DFT results

r2SCAN run on In3AuZr4 (space group P4/mmm) finished: formation energy = -0.47 eV/atom
r2SCAN run on GaCu2IrSc4 (space group R-3m) finished: formation energy = -0.63 eV/atom
r2SCAN run on Y2IrCu (space group Fm-3m) finished: formation energy = -0.60 eV/atom
r2SCAN run on PtIrSi2 (space group Pmc21) finished: formation energy = -0.78 eV/atom
r2SCAN run on AcNiZn2 (space group Cmcm) finished: formation energy = -0.34 eV/atom
r2SCAN run on AlPt12Ni3 (space group P4/mmm) finished: formation energy = -0.24 eV/atom
r2SCAN run on NbMoCo6 (space group Pmm2) finished: formation energy = 0.05 eV/atom
r²SCAN+U+rVV10 run on CaCoCl4 (space group Cmcm) finished: formation energy = -1.83 eV/atom
r2SCAN run on PtNbB (space group Cmcm) finished: formation energy = -0.77 eV/atom
r2SCAN run on CaTa2Rh3 (space group P4/mmm) finished: formation energy = -0.46 eV/atom
r2SCAN run on Au2Ag9Ba3 (space group Immm) finished: formation energy = -0.26 eV/atom
r²SCAN+U run on Ni4O9P2 (space group P-1) finished: formation energy = -1.85 eV/atom
r2SCAN run on Ag2ZnGa8 (space group C2/m) finished: formation energy = 0.09 eV/atom
r2SCAN run on BaNi2Bi2 (space group C2/m) finished: formation energy = -0.38 eV/atom
r²SCAN+rVV10 run on RuCoSe2 (space group P-4m2) finished: formation energy = -0.19 eV/atom
r2SCAN run on V2MoCr (space group R-3m) finished: formation energy = -0.02 eV/atom